r2SCAN+D3(BJ) run on ruthenium(IV) sulfide in P6_3/mmc, no. 194 finished: computed band gap Eg = 0.00 eV; vs lab value: RuS2 (Pa-3): band gap 1.3 eV
evGW0@r2SCAN run on BaMgC2N4 in R-3m, no. 166 finished: computed band gap Eg = 4.32 eV
PBEsol+D3(BJ) run on Ba2La2Cu2Se3S3 in Pm, no. 6, +1.5% biaxial strain in the (001) plane finished: computed band gap Eg = 0.92 eV
r²SCAN run on Hf2GeSiO8 in I-4, no. 82, +1.5% biaxial strain in the (001) plane finished: computed band gap Eg = 5.04 eV
HSE run on NbMoCo in P2/m, no. 10 finished: computed band gap Eg = 0.00 eV
HSE run on akimotoite (magnesium metasilicate), -1.5% biaxial strain in the (11-20) plane finished: computed band gap Eg = 8.42 eV; vs lab value: unstrained MgSiO3 (enstatite, Pbca): band gap 8.8 eV (300 K, normal-incidence specular reflectance)
DFT-LDA run on Fe4TiSi3 in P4/mmm, no. 123 finished: computed band gap Eg = 0.00 eV
DFT-LDA run on YAgTe2 in P-3m1, no. 164 finished: computed band gap Eg = 0.49 eV
B3PW91 run on FrNa2LiCu2P2 in C2/m, at 2 GPa (remark: doubtful) finished: computed band gap Eg = 1.51 eV
HSE06+D3(BJ) run on C24H20ClNO2Te2 in P-1, no. 2 finished: computed band gap Eg = 1.37 eV
HSE run on Ir3In4 in R-3m finished: computed band gap Eg = 0.00 eV
MN15 run on Cu4HfZrSe6 in Pm finished: computed band gap Eg = 2.62 eV